Calculations on the yttrium ruthenium silicide Y<sub>2</sub>RuSi (P4/mmm) with hybrid DFT (HSE06) yield an incompressibility of 98 GPa. Calculations on the silver copper lead telluride Ag<sub>2</sub>CuPbTe<sub>4</sub> (I-42m) with SevenNet-l3i5 (machine-learned potential) yield a lowest q = 0 optical phonon frequency ν<sub>opt</sub> (minus sign if imaginary) of 25.22 cm^-1. With DFT (LDA), we obtain for fluorite-type platinum dialuminide (remark: doubtful) an electronic density of states near the Fermi level (within about 0.4 eV) of 0.340 states/eV per atom. Calculations on ZrSn<sub>2</sub>S<sub>3</sub>Se<sub>3</sub> (P3m1) with rVV10 yield a computed smallest valence-to-conduction band gap at the same k-point of 0.943 eV. With TPSS, we obtain for the silver manganese oxide AgMnO<sub>2</sub> (C2/m) ((100) in-plane biaxial strain of +1%) (remark: not the ground state) a magnetic moment per atom of 1.00 Bohr magnetons per atom. With hybrid DFT (HSE06), we obtain for the scandium telluride Sc<sub>2</sub>Te (I4/mmm) ((001) in-plane biaxial strain of +3%) (remark: without LO-TO splitting) a highest optical phonon frequency at Γ of 277 cm^-1. Calculations on Fe6Co2NiSi3 (Imm2) with DFT (r2SCAN) yield a ρ of 7.574 g/cm³, a ⟨d<sub>NN</sub>⟩ of 2.403 Å, a lattice parameter a of 3.949 Å, a cell parameter along the b axis of 11.85 Å, a c of 5.583 Å and a mean bond length at the Co site for 8-fold coordination of 2.407 Å. With DFT (r2SCAN), we obtain for the lanthanum aluminum silicide LaAl<sub>2</sub>Si<sub>2</sub> (P-3m1) ((0001) biaxial strain, ε<sub>∥</sub> = +3%, ε<sub>⊥</sub> = 0) (remark: without LO-TO splitting) a highest optical phonon frequency at Γ of 332 cm^-1. With DFT (r2SCAN), we obtain for MgZn2Te3 (P-4m2) (remark: without LO-TO splitting) a highest optical phonon frequency at Γ of 306 cm^-1. Experimentally, MgO2 (Pa-3) has a formation enthalpy of -148.9 kcal/mol (298 K). With RPA@r2SCAN, we obtain for magnesium peroxide (MgO<sub>2</sub>) (Cmcm) (remark: doubtful: it includes the strain energy of another functional's geometry) an E<sub>form</sub> of -1.72 eV atom⁻¹. With HISS, we obtain for AgPd<sub>5</sub>Al<sub>4</sub> intermetallic (P4/mmm) an electronic density of states near the Fermi level (within about 0.2 eV) of 0.226 states/eV per atom. With hybrid DFT (HSE06), we obtain for the cesium sodium titanium telluride Cs<sub>2</sub>Na<sub>2</sub>TiTe<sub>4</sub> (C222) (remark: doubtful) an electron effective mass of 2.32 m₀. With DFT-PBEsol, we obtain for the sodium cadmium chloride Na<sub>3</sub>Cd<sub>2</sub>Cl<sub>7</sub> (I4/mmm) (remark: doubtful) a hole effective mass (harmonic mean over directions) of 2.619 m₀. With BEEF-vdW, we obtain for the strontium nickel germanide SrNiGe<sub>2</sub> (R-3m) a computed bandgap energy of 0.00 eV. With DFT-PBEsol, we obtain for Zr<sub>2</sub>WTi<sub>3</sub> intermetallic (R-3m) a c<sub>33</sub> of 212.9 GPa, a c<sub>44</sub> of 26.96 GPa, a direction-averaged Drude plasma frequency of 3.179 eV, a free-carrier plasma energy in the ab plane of 3.135 eV, a Drude ħω_p (c-axis component) of 3.266 eV and an orientation-averaged ρλ product of 11.06 10⁻¹⁶ Ω m². With hybrid DFT (HSE06), we obtain for Cd<sub>7</sub>S<sub>2</sub>Se<sub>3</sub>Te<sub>2</sub> (R3m) an electron effective mass of 0.12 m₀.